Simulation summary

At the HSE12s level, hexagonal BaCu4La (P6/mmm, hexagonal) shows a lowest Γ-point phonon frequency excluding acoustic modes (imaginary reported as negative) of 52.68 1/cm.
At the PBEsol level, monoclinic ordered Mg0.8Hg0.2O (C2/m, monoclinic) shows a lowest Γ-point phonon frequency excluding acoustic modes (imaginary reported as negative) of 80.96 1/cm, an average electronic part of the relative permittivity of 4.337, a lattice thermal conductivity at 300 K, averaged over x, y and z of 4.351 W/(m K), a Tr(κL)/3 at 300 K with zero isotopic mass variance of 4.394 W/(m K) and a direction-averaged n(0) of 2.083.
At the PBEsol level, RbCaSbCl6 (P312) shows a lowest Γ-point phonon frequency excluding acoustic modes (imaginary reported as negative) of 31.04 1/cm, an average electronic part of the relative permittivity of 2.956, a direction-averaged n(0) of 1.719 and a birefringence Δn (ne − no) of -0.128.
At the PBEsol on HSE06 bands with spin–orbit coupling level, half-Heusler TiPtGe (F-43m) (+1.6% biaxial strain in the (001) plane) shows an isotropically averaged hole mobility (T = 300 K) of 73.75 cm2/V·s, a mean mobility of holes parallel to the strained plane at 300 K of 67.37 cm2/V·s and a μh (300 K, perpendicular to the strained plane) of 86.52 cm2/V·s.
At the HSE12 level, tetragonal F4O2Rb2Te (I4/m, tetragonal) (-1.6% uniaxial strain along [001]) shows a theoretical band gap of 5.8 eV.
According to BLYP, tetragonal Ba2O4Ta (I4/mmm, tetragonal) has a theoretical band gap of 0.0 eV.
According to PBEsol, trigonal AlBr6GeRb (P312, trigonal) (remark: without LO-TO splitting) has a top zone-centre optical mode of 297 1/cm.
At the Stillinger-Weber (force field) level, rhombohedral ordered Cd0.2Zn0.8S0.4Te0.6 (R3m, rhombohedral) (-1.6% biaxial strain in the (10-10) plane) shows a lowest Γ-point phonon frequency excluding acoustic modes (imaginary reported as negative) of 38.74 1/cm.
According to PET-MAD-S 1.6 (machine-learned potential), tetragonal Ba2IrO4 (I4/mmm, tetragonal) (+1% biaxial strain in the (110) plane) has a strain energy of 1.975 meV per atom and an average in-plane stress (σxx + σyy)/2 (tensile > 0) of 1.958 GPa.
At the PBEsol level, Ta3MoAl2C2 (P3m1) (remark: doubtful) shows a c-axis resistivity due to electron-phonon scattering at 300 K of 101.0 micro-ohm cm.
According to r2SCAN, tetragonal B2IrLaRu (I-4m2, tetragonal) has a density of 9.534 g/cm3, a ⟨dNN⟩ of 2.340 Å, a length of lattice vector a of 3.948 Å, a unit-cell edge length c of 10.14 Å and an average Ir-site bond length (4 nearest neighbors) of 2.121 Å.
At the HSE06 level, hexagonal O2RbSc (P63/mmc, hexagonal) (-2% uniaxial strain along [1-100]) shows a theoretical band gap of 5.0 eV.
At the LAK level, tetragonal ordered ZnS0.5Se0.5 (P-4m2, tetragonal) shows a cell volume per atom of 22 Å³ per atom.
According to PET-OMAD-S+D3(BJ) (machine-learned potential), monoclinic BrI3Sn (P21, monoclinic) has a bulk modulus B0 of 10 GPa.
According to PBEsol, Ca3Al3Si2TaO14 (P321) has a bulk modulus B0 of 109 GPa.
According to MACE-MPA-0 (machine-learned potential), hexagonal N5TaW4 (P-6m2, hexagonal) has a lowest Γ-point phonon frequency excluding acoustic modes (imaginary reported as negative) of 67.23 1/cm.
According to r2SCAN, orthorhombic ordered Cs0.5K0.25Rb0.25AuSe (Imm2, orthorhombic) (-1% uniaxial strain along [100]) has a lowest Γ-point phonon frequency excluding acoustic modes (imaginary reported as negative) of 10.51 1/cm, an average electronic part of the relative permittivity of 4.373 and a direction-averaged n(0) of 2.091.
According to SevenNet-0 (machine-learned potential), trigonal CNb2 (P-3m1, trigonal) (+0.8% biaxial strain in the (10-10) plane) has a lowest Γ-point phonon frequency excluding acoustic modes (imaginary reported as negative) of 165.4 1/cm.
According to r2SCAN, AuGa2AlSb4 (C2/m) has a lowest Γ-point phonon frequency excluding acoustic modes (imaginary reported as negative) of 42.68 1/cm.
According to HSE06, tetragonal BiCaSn2 (P4/mmm, tetragonal) has a density of states within about 0.2 eV of the Fermi energy of 0.484 states/eV per atom.
According to rSCAN, B2 PdCu (Pm-3m) (remark: doubtful: the average over energy may be far from the value at the Fermi level itself, and can even change the other way) has a density of states within about 0.2 eV of the Fermi energy of 0.837 states/eV per atom.
According to LDA, rhombohedral F6MgSn (R-3, rhombohedral) (remark: doubtful: it includes the strain energy of another functional's geometry) has an E_form of -3.1 eV atom⁻¹.
At the SCAN level, monoclinic ordered K0.5Na0.5InIBr (P2/m, monoclinic) (remark: doubtful: it includes the strain energy of another functional's geometry) shows a formation energy referenced to the P2/m phases of KNaIn2I4 and KNaIn2Br4 of 10.73 meV per atom.
According to HISS, In3P2Sb (Cm) has an electron effective mass of 0.08 m_e.